crystal & symmetry & case & measured & theory & result \\
\hline
cubic strontium fluoride & - & - & - & TASK & theoretical TASK lowest direct band gap minus fundamental band gap 0.09 eV \\
Ni2ZrTe4 & P-3m1, no. 164 & - & - & r2SCAN+rVV10 & maximum on-site magnetic moment 0.47 μ_B; μ_0M 0.00 T; abs(P(E_F)) 0.0 %; FM stabilisation energy against the most favourable competing order -10.5 meV per magnetic atom \\
rubidium lead triiodide & Pnma, no. 62 & - & - & r2SCAN+rVV10 & cell volume per atom 42 Å^3/atom \\
UN & Fm-3m & no spin & UN (Fm-3m): density = 14.3 g/cm³ (theoretical density), cohesive energy = 1286 kJ/mol (heats of formation) & PBE & density ρ 14.62 g/cm³; atomisation energy per atom 7.02 eV per atom; Fermi-level density of states 3.43 per eV per atom \\
PdSnF8 & C2, no. 5 & - & - & rev-vdW-DF2 & total magnetic moment per atom 0.0 μB per atom \\
K2Li5Pt10 & Amm2, no. 38 & - & - & PBE & density ρ 10.71 g/cm³; E_hull (compound itself excluded from the hull) -49 meV atom⁻¹; atomisation energy per atom 4.32 eV per atom; Fermi-level density of states 0.29 per eV per atom \\
Si: silicon with 1 F, 1 Sb and 1 Si added, structure 49f7c3 & - & - & - & PBEsol & E − E_initial 0.53 eV \\
Cu3Au-type La3In & - & - & - & PBEsol & density ρ 7.21 g/cm³; Fermi-level density of states 1.50 per eV per atom \\
Pt6AuSb & Fm-3m, no. 225 & - & - & the learned potential PET-MAD, at its own relaxed structure and not DFT's & equilibrium volume predicted by a machine-learned interatomic potential 16.24 Å^3/atom; E_f (MLIP energies, MLIP-relaxed geometries) -0.097 eV per atom; energy relative to competing phases from a machine-learning potential at its own optimized geometries 22 meV atom⁻¹ \\
CdIBr & P-3m1, no. 164 & - & - & r2SCAN+rVV10 & theoretical minimum direct band gap 2.65 eV \\
YPt2Sn & P63/mmc, no. 194 & - & - & PBEsol & total magnetic moment per atom 0.0 μB per atom \\
crystal of CdTe grown at anion share 0.5 and a temperature of 1000 °C, with phosphorus doping of 10^17.2 per cm³ & - & - & - & HSE (33% exact exchange) defect energies in mass action & log₁₀ of the free-hole density n_h in cm⁻³ 17.25; compensating charge density (log10 of the value in cm⁻³) 14.42; dopant supersaturation -0.593 eV \\
Ti5NiSb2 & I4/mcm, no. 140 & - & - & r2SCAN & density ρ 6.51 g/cm³; E_hull (compound itself excluded from the hull) 15 meV atom⁻¹; atomisation energy per atom 4.65 eV per atom; Fermi-level density of states 0.90 per eV per atom \\
K4MgCdO4 & C2, no. 5 & - & - & r2SCAN & cell volume per atom 18 Å^3/atom \\
CrVO4-type indium(III) phosphate & - & - & density = 4.9 g/cm³ & r2SCAN & density ρ 4.78 g/cm³; E_hull (compound itself excluded from the hull) -60 meV atom⁻¹; atomisation energy per atom 5.11 eV per atom \\
ScGaO3 & R-3, no. 148 & - & - & r2SCAN & cell volume per atom 11 Å^3/atom \\